* bare Cu(111), ordered monolayer of the thiol C11H24OS (R-SH → RS* + ½ H2, R = 11-hydroxyundecyl), 4.55 molecules per nm², 1 per cell: r²SCAN+rVV10 on rev-vdW-DF2 geometries (remark: this kind of calculation missed its lab check; without the metal adatoms that real thiolates bind; such changes were mostly too negative) work function shift ΔΦ on coating -0.83 eV